Task: estimate the HSE06 on r²SCAN geometries result for a Ga atom (neighbours O at 1.88, 1.89, 1.90 and 2.10 Å; nearest metal Ga at 2.74 Å; 1.93 Å from the defect) with the most spin in its sphere at an O vacancy (charge +1; the missing O was bonded to 3 Ga and 1 Zn; nearest metals Ga at 1.6 Å, Ga at 1.9 Å, Zn at 2.6 Å, Ga at 2.8 Å and Ga at 3.6 Å) in amorphous Ga-Zn mixed oxide with a molar Ga-to-Zn ratio of 5:1 (remark: not checked against measurements; a learned potential made the glass; this method's Ga and In couplings were 30 to 70% too small in two measured radicals; the isotropic part lacks core polarization; this form is never the stable one in HSE06).
Answer: isotropic component of the ⁶⁹Ga hyperfine coupling tensor 1034 MHz, gallium-69 principal hyperfine value of least magnitude 978 MHz, principal value of A(⁶⁹Ga) with the second-largest magnitude 979 MHz and ⁶⁹Ga hyperfine coupling A_zz (largest-magnitude principal value) 1145 MHz

Q: What does r2SCAN meta-GGA give for cubic SiC (3C, F-43m) with 3.12% of the silicon atoms replaced by arsenic (1.5×10²¹ cm⁻³) (periodically doped with neutral impurities, r2SCAN cell parameters from before doping, excluding SOC) (remark: the same calculation in HSE06 missed its lab check)?
A: The Fermi energy measured from the top of the valence band is 2.347 eV, the electron optical effective mass is 0.376 m_0 and the bare free-carrier plasmon energy is 2.36 eV.

Q: What does r²SCAN+rVV10 give for the band of the antisymmetric deformation of GeH3 bonded to Si (2 modes per cell) at the reacting site after the step GeH4(g) → GeH3* + H* (at two bonded surface atoms (bare Si and bare Si)) on otherwise H-covered Si(110) (1.3 nm² cell) (remark: the product may have lower forms)?
A: The harmonic band position averaged over modes with intensities as weights is 879 1/cm and the harmonic band position after H → D exchange is 625 1/cm.

Q: What does r²SCAN+rVV10//rev-vdW-DF2 give for the reaction Mo(PhEt)* + O* → Mo(cyclo[C(CHCH3)CHCHCHCHCH])* + OH* on Mo(110) (PhEt: ethylbenzene) (remark: the same calculation in rev-vdW-DF2 missed its lab check)?
A: The barrier height from the separately adsorbed reactants is 1.29 eV.

Task: estimate the TASK on r²SCAN geometries result for InAs (F-43m) with Cd replacing 3.12% of the In atoms (5.6×10²⁰ cm⁻³) (periodically arranged neutral impurities, cell dimensions from r2SCAN+rVV10 for the undoped crystal, no spin-orbit interaction) (remark: not checked against measurements).
Answer: hole Fermi energy measured down from the top of the valence band 0.180 eV and energy difference between the conduction band edge and the Fermi level (E_c − E_F) 0.834 eV

Task: estimate the r²SCAN+rVV10 result for vacancy-compensated Y-doped Pca2₁ Hf0.5Zr0.5O2, Y on 6.25% of cation sites and vacancies on 1.56% of O sites ((001) epitaxial film, biaxial strain of -3%, alloy modelled by one Hf15Zr15Y2O63 SQS, spatially uniform switching where the spacer layers turn polar and the polar layers turn into spacers).
Answer: V‡ per cation site 32.46 Å^3 and calculated band gap (at the transition state) 4.02 eV

Q: What does r²SCAN+rVV10 with HSE06 band edges give for interstitial Ni in AlSb in F-43m (remark: a lower state may be missing; spin-orbit coupling matters here, and is left out; less sure for a partly filled d or f shell)?
A: The ε(+/0) − E_v is 0.29 eV and the E_c − ε(+/0) is 1.47 eV.

Q: What does optB88-vdW//rev-vdW-DF2 give for CH3CHCH2 on Si-terminated tetragonal MoSi2(112) (remark: the same calculation in rev-vdW-DF2 missed its lab check on binding energies)?
A: The Gibbs free energy change on adsorption (harmonic) at 200 °C and 10 Pa is 0.10 eV, the Gibbs free energy change on adsorption (harmonic) at 300 °C and 10 Pa is 0.38 eV and the Gibbs free energy change on adsorption (harmonic) at 400 °C and 10 Pa is 0.65 eV.

Task: estimate the HSE06 on r²SCAN geometries result for an O atom (bonded to 2 In and 2 Zn; 3.19 Å from the defect) at an O vacancy (charge 0; the missing O was bonded to 2 In and 3 Zn; nearest metals Zn at 1.7 Å, In at 2.0 Å, Zn at 2.2 Å, Zn at 2.6 Å and In at 2.6 Å) in amorphous In-Zn mixed oxide with a molar In-to-Zn ratio of 1:1 (remark: such values missed their lab check; a learned potential made the glass).
Answer: ¹⁷O QCC (C_Q) -2.53 MHz

Q: What does HSE06 hybrid DFT give for oxygen vacancy (V_O) close to the interface between amorphous HfO2 and amorphous InGa3Zn2O8 (d = 6.3 Å from interface 1 into a-InGa3Zn2O8, first shell 2 Ga / 1 In) (remark: one site in one model; a metastable level; this method missed its lab check)?
A: The +1/0 trap level above the valence band edge of amorphous InGa3Zn2O8 is 1.34 eV, the thermodynamic transition level (+1/0), energy below the conduction band minimum of amorphous InGa3Zn2O8 is 1.52 eV, the +1/0 trap level above the valence band edge of amorphous HfO2 is 0.96 eV and the thermodynamic transition level (+1/0), energy below the conduction band minimum of amorphous HfO2 is 4.59 eV.

Q: What does PBEsol + transition-state theory with r²SCAN vibrations give for Al3Zr in Pm-3m (0.2 at.% excess Zr) (remark: the same calculation in r2SCAN missed its lab check on diffusion in compounds; a lower path may exist)?
A: The activation energy for net-transport (non-tracer) diffusion of whole formula units at 300 °C is 1.48 eV, the log10 of the mass-transport (not tracer) diffusion coefficient of whole formula units in cm²/s at 100 °C is -24.9, the log10 of the mass-transport (not tracer) diffusion coefficient of whole formula units in cm²/s at 300 °C is -18.0 and the log10 of the mass-transport (not tracer) diffusion coefficient of whole formula units in cm²/s at 400 °C is -16.0.

Task: estimate the ωB97M-V/C-PCM//B3LYP-D4 result for the cleavage of the Ga–N bond by HBr in water for the GaCl2(H2O)-NH2 cluster model of GaN (3 additional explicit water molecules, 1 M preassociated etchant, incoming ligand binds to the metal first) (remark: this method missed its lab check; the metal has fewer neighbors than in many solids, so may react far more easily than its film; the metal may hold too few waters; ωB97M-V's barriers on metals are below measured ones).
Answer: effective activation Gibbs energy at 25 °C (maximum rise above the lowest preceding minimum, reactants included) 51.7 kJ/mol and log10 of the reaction rate per bond in 1/s from the Eyring equation at 25 °C with the preassociated etchant complex at 1 M 3.7

Task: estimate the r²SCAN+rVV10 result for Ta single atom on free-standing 1L h-BN with a four-atom vacancy cluster (one N plus three neighbours) whose 6 rim atoms are substituted by O (remark: this method missed its lab check).
Answer: binding energy at the global-minimum site with respect to the free atom, positive if bound 1.20 eV, E_TS (through-sheet penetration, free atom = 0) -0.48 eV, E_f at the lowest-energy site (μ_Ta = bulk Ta) 7.11 eV, transition-state energy for passing through the sheet, relative to bulk Ta 7.83 eV, energy at the global minimum site vs. adatom on the pristine sheet -0.39 eV and energy change from an adatom on the pristine sheet to the transition state for crossing the sheet 0.33 eV

Task: estimate the r²SCAN on r²SCAN+rVV10 geometries result for an O atom (bonded to C, and to 2 Ru of the surface) of intact adsorbed MeCHO on bare Ru(0001) (coverage 0.99 per nm²) (remark: at best metastable, as a reacted form is lower).
Answer: Q_Bader of O (ground state) -1.05 e, Bader atomic charge q(O) in the core-hole final state, hole charge counted -0.72 e and gain in QTAIM electron population of the adsorbate due to the core hole (exaggerates the charge transfer) 0.76

Q: What does transition-state theory on ωB97M-V//r²SCAN+rVV10 give for the reaction [CH3S]* + Hf(NMe2)4 → NMe2* + [CH3S]Hf(NMe2)3 (Hf(NMe2)4 = tetrakis(dimethylamido)hafnium) at a full inhibitor layer of methanethiol (bound by MeSH + OH* → CH3S* + H2O; 3.3 per nm²) on amorphous HfO2 with 6.7 OH per nm² (1.19 nm² cell, gas at 10 Pa) (remark: not checked against measurements; from a constrained structure, not a true saddle; one patch of a glass that a learned potential made; the products lie above the transition state; with estimated vibrations)?
A: The log10 of the rate constant from the adsorbed state in s⁻¹ at 250 °C is 5.5.

Task: estimate the DFT-LDA result for monoclinic (P21/c) HfO2 with Gd on 3.12% of the cation sites and Ta on 3.12% of the cation sites (stress-free, one quasi-random Hf30GdTaO64 cell) (remark: not checked against measurements).
Answer: pseudocubic lattice parameter, shortest axis 5.056 Å, intermediate pseudocubic lattice constant 5.149 Å and max(a_pc, b_pc, c_pc) 5.218 Å